a-In–Ga–Zn–O with cation ratio In:Ga:Zn = 2:1:1, Ga atom (neighbours O at 1.84, 1.92, 1.92 and 2.13 Å; H at 1.70 Å; nearest metal Zn at 3.08 Å; 1.69 Å from the defect) at an O vacancy holding one H (charge 0; as H on metal; the missing O was bonded to 1 In, 1 Ga and 1 Zn; nearest metals Ga at 1.7 Å, Zn at 1.9 Å, In at 2.5 Å, In at 3.7 Å and In at 3.9 Å) by r²SCAN (remark: a learned potential made the glass; it may ionize in a larger cell; this form is never the stable one in HSE06) → s-orbital spin population in the atom's PAW sphere 0.013 electrons, spin-up minus spin-down p occupancy of the atom's PAW sphere 0.018 electrons, l = 2 spin population in the atom's PAW augmentation sphere 0.004 electrons
a-In–Ga–Zn–O with cation ratio In:Ga:Zn = 1:4:1, H atom (neighbours Ga at 1.57 Å (which has 3 O); nearest O at 2.39 and 2.70 Å) at an O vacancy holding one H (charge 0; as H on metal; the missing O was bonded to 3 Ga; nearest metals Ga at 1.8 Å, Ga at 2.1 Å, Ga at 2.3 Å, Zn at 2.8 Å and Ga at 3.1 Å) by r²SCAN (remark: a learned potential made the glass; this form is never the stable one in HSE06) → s-orbital spin population in the atom's PAW sphere 0.002 electrons